Calculated properties

formula & system & method & remark & excess normal force per unit width per face along the 7.36 Å cell edge (positive in tension) [N/m] & half the slab's total excess 2D stress perpendicular to the 7.36 Å lattice vector (tensile positive) [N/m] & magnitude of the excess stress σxy per face (x along the 7.36 Å cell edge) [N/m] \\
\hline
substrate-free Hf0.5Zr0.5O2 film with a thickness of 5 cation layers, cut parallel to the (111) plane of the polar Pca21 crystal & polar axis c, Hf and Zr in alternate planes, at +3% biaxial strain, bare & r²SCAN+rVV10 & not checked against measurements; includes the effect of the field from its faces' net charge & 1.97 & -0.33 & 0.35 \\